## Pd₃Pt₂Sn₂ (C2/m, no. 12)
DFT-r2SCAN results
states at the Fermi level: 0.37 per eV per atom

## Sc4RhAg (F-43m)
DFT-r2SCAN results
reflectance (450 nm): 50 %
reflectance (550 nm): 60 %
reflectance (633 nm): 57 %
reflectance (650 nm): 56 %